SiH3F(a) → SiH2F(a) + H(a) on NiSi(111)-Ni/Si was studied in optB88-vdW//rev-vdW-DF2 (remark: the same calculation in rev-vdW-DF2 missed its lab check; no saddle was found on the path), where its barrier along the proposed path, relative to the adsorbed reactant equals 0.20 eV and its top of the proposed energy profile, with the gas-phase reactant as the zero of energy equals -0.14 eV.
Within r2SCAN+rVV10//rev-vdW-DF2, the reaction O2* → 2 O* on Ru(0001) precovered with 2.0 tmm per nm² (1.02 nm² cell, tmm: trimethylenemethane) (remark: the same calculation in rev-vdW-DF2 missed its lab check on clean surfaces' barriers; an adsorbed state may be short-lived; it may split as it lands; no saddle, as the path falls straight to the products; the top lies below the separated reactants or products) is found to have a barrier along the proposed path, relative to the adsorbed reactant of -0.08 eV.
the reaction Al(CH3)3Cl* → Al(CH3)3* + Cl* on Mo(111) was studied in r2SCAN+rVV10//rev-vdW-DF2 (remark: the same calculation in rev-vdW-DF2 missed its lab check; no saddle, as the path falls straight to the products), where its barrier along the proposed path, relative to the adsorbed reactant equals 0.06 eV.
Al(C2H5)3I* → Al(C2H5)2I* + C2H5* on Al/Sc-terminated Al3Sc(111) was studied in r2SCAN+rVV10//rev-vdW-DF2 (remark: the same calculation in rev-vdW-DF2 missed its lab check; no saddle, as the path falls straight to the products), where its barrier along the proposed path, relative to the adsorbed reactant equals 0.40 eV.
the reaction Ta(N(CH3)2)3(NH)* → Ta(N(CH3)2)2(NH)* + N(CH3)2* on N-terminated ε-TaN(10-11) was studied in rev-vdW-DF2 (remark: this method missed its lab check; no saddle was found on the path), where its barrier along the proposed path, relative to the adsorbed reactant equals 0.43 eV.
splitting of chemisorbed SiHCl into adsorbed SiH and a chlorine adatom on Si-terminated C54-type TiSi2(111) was studied in optB88-vdW//rev-vdW-DF2 (remark: the same calculation in rev-vdW-DF2 missed its lab check; no saddle, as the path falls straight to the products), where its barrier along the proposed path, relative to the adsorbed reactant equals 0.55 eV.
scission of surface-bound O2 to 2 surface-bound O atoms on the N/Ti termination of TiN(100) was studied in rev-vdW-DF2 (remark: this method missed its lab check; no saddle was found on the path), where its barrier along the proposed path, relative to the adsorbed reactant equals 0.00 eV and its top of the proposed energy profile, with the gas-phase reactant as the zero of energy equals -3.03 eV.
Co(CO)3(NO)* → Co(CO)2(NO)* + CO* on Co(0001) was studied in optB88-vdW//rev-vdW-DF2 (remark: the same calculation in rev-vdW-DF2 missed its lab check; a ligand is bound by another atom than usual; it probably has a faster way to split; no saddle, as the path falls straight to the products), where its barrier along the proposed path, relative to the adsorbed reactant equals 0.22 eV.
Within r2SCAN+rVV10//rev-vdW-DF2, the elementary step SiHCH2CHCH2* + * → CH2CHCH2* + SiH* on Si-terminated NiSi2(111) (remark: the same calculation in rev-vdW-DF2 missed its lab check; no saddle, as the path falls straight to the products) is found to have a barrier along the proposed path, relative to the adsorbed reactant of 0.70 eV.
Within optB88-vdW//rev-vdW-DF2, the reaction Al(C2H5)2(Cp)* → Al(C2H5)2* + (Cp)* on Al/Co-terminated CoAl(110) (remark: the same calculation in rev-vdW-DF2 missed its lab check; the program warned about an electronic state; no saddle was found on the path) is found to have a barrier along the proposed path, relative to the adsorbed reactant of 0.40 eV and a top of the proposed energy profile, with the gas-phase reactant as the zero of energy of -2.40 eV.
Within RPBE//rev-vdW-DF2, the reaction Ir(CH2CHCH2)3* → Ir(CH2CHCH2)2(CH2CHCH)* + H* on Ir(111) (remark: the barrier may be too low, as DFT didn't follow the whole path; no saddle, as the path falls straight to the products; the reactant is unbound in this method, so this means little) is found to have a barrier along the proposed path, relative to the adsorbed reactant of 0.91 eV.
the reaction Al(iPr-amd)* → Al* + iPr-amd* on Al-terminated θ-CuAl2(001) (iPr-amd: N,N'-diisopropylacetamidinate) was studied in rev-vdW-DF2 (remark: this method missed its lab check; no saddle, as the path falls straight to the products), where its barrier along the proposed path, relative to the adsorbed reactant equals 0.38 eV.
the reaction SiHCl* → SiCl* + H* on Si-terminated hexagonal MoSi2(10-11) was studied in rev-vdW-DF2 (remark: this method missed its lab check; an earlier saddle may be higher; no saddle was found on the path), where its barrier along the proposed path, relative to the adsorbed reactant equals 0.06 eV.
Within RPBE//rev-vdW-DF2, the reaction Co(CH3NC(CH2)NCH3)* → Co* + CH3NC(CH2)NCH3* on Si-terminated CoSi2(111) (remark: no saddle was found on the path) is found to have a barrier along the proposed path, relative to the adsorbed reactant of 0.10 eV.
SiH2(ads) → SiH(ads) + H(ads) on Si-terminated IrSi(011) (axes b < a < c) was studied in r2SCAN+rVV10//rev-vdW-DF2 (remark: the same calculation in rev-vdW-DF2 missed its lab check; no saddle, as the path falls straight to the products), where its barrier along the proposed path, relative to the adsorbed reactant equals 0.35 eV.
the decomposition AlH(CH3)* → Al(CH3)* + H* over Al-terminated γ-TiAl(110) was studied in rev-vdW-DF2 (remark: this method missed its lab check; no saddle, as the path falls straight to the products), where its barrier along the proposed path, relative to the adsorbed reactant equals 0.03 eV.
the elementary step CHCCHCCH* + * → CHCCH* + CHC* on Al-terminated RuAl(100) was studied in optB88-vdW//rev-vdW-DF2 (remark: the same calculation in rev-vdW-DF2 missed its lab check; no saddle was found on the path), where its barrier along the proposed path, relative to the adsorbed reactant equals 1.73 eV.
Within rev-vdW-DF2, dissociation of adsorbed SiClN(CH3)2 into adsorbed SiN(CH3)2 and an adsorbed Cl atom on Si-terminated MnP-type RhSi(011) (axes b < a < c) (remark: this method missed its lab check; no saddle, as the path falls straight to the products) is found to have a barrier along the proposed path, relative to the adsorbed reactant of 0.40 eV.
the reaction (Cp)* → cyclo[CCHCHCHCH]* + H* on Si-terminated PtSi(011) (axes b < a < c) was studied in r2SCAN+rVV10//rev-vdW-DF2 (remark: the same calculation in rev-vdW-DF2 missed its lab check; no saddle, as the path falls straight to the products), where its barrier along the proposed path, relative to the adsorbed reactant equals 1.47 eV.
Within r2SCAN+rVV10//rev-vdW-DF2, Al(CH3)2Cl2(a) → Al(CH3)2Cl(a) + Cl(a) on RhAl(110)-Al/Rh (remark: the same calculation in rev-vdW-DF2 missed its lab check; no saddle was found on the path) is found to have a barrier along the proposed path, relative to the adsorbed reactant of 0.00 eV.
Within rev-vdW-DF2, surface decomposition of Al(CH3)2I* to Al(CH3)2* + I* on the Al termination of Al3Ti(110) (remark: this method missed its lab check; an adsorbate has partly split; no saddle, as the path falls straight to the products; further bonds break past the saddle; the top lies below the separated reactants or products) is found to have a barrier along the proposed path, relative to the adsorbed reactant of -0.04 eV.
Within optB88-vdW//rev-vdW-DF2, Mo(NH2)I4(ad) → Mo(NH2)I3(ad) + I(ad) on β-Mo2N(001) (Mo/N-terminated) (remark: the same calculation in rev-vdW-DF2 missed its lab check; no saddle, as the path falls straight to the products; the top lies below the separated reactants or products) is found to have a barrier along the proposed path, relative to the adsorbed reactant of -0.06 eV.
the reaction Ru(cyclo[CCHCHCHCH])* → Ru* + cyclo[CCHCHCHCH]* on Ru/Si-terminated CsCl-type RuSi(110) was studied in rev-vdW-DF2 (remark: this method missed its lab check; no saddle, and the path may rise further), where its barrier along the proposed path, relative to the adsorbed reactant equals 1.74 eV.
the dissociation of adsorbed WO2Br2 into adsorbed WOBr2 and O on W(110) was studied in RPBE//rev-vdW-DF2 (remark: a bond is so stretched that an adsorbate may be little more than its pieces; the barrier may be far too high, as the path may not begin at the reactant's lowest pose; no saddle, as the path falls straight to the products; further bonds break past the saddle), where its barrier along the proposed path, relative to the adsorbed reactant equals 0.64 eV.